Formula	Case	Method	Remark	Mo 3d5/2 core-level binding energy (CLBE, Fermi-level reference, aligned to one measured peak) [eV]	Mo 3d5/2 binding energy shift relative to the substrate peak [eV]	Mo 3d5/2 core-level shift excluding final-state screening, relative to the same line of the substrate [eV]	Final-state (screening) contribution to the Mo 3d5/2 binding energy shift from the substrate line [eV]
clean (110) surface of molybdenum	surface Mo atom (bonded to 10 Mo, and to C and Ru of the adsorbate; 0.1 Å above the adsorbate-free surface's top heavy atom; one of 2 alike) beside the adsorbed product of the step Ru(dmbd)(CO)3 → Ru(dmbd)(CO)2* + CO* (dmbd = 2,3-dimethylbutadiene), adsorbed at a surface density of 0.89 × 10¹⁴ per cm²	r2SCAN ΔSCF on r2SCAN+rVV10 geometries	its lab check passed, but had no case like this; the product may have lower forms	227.89	0.00	0.07	-0.07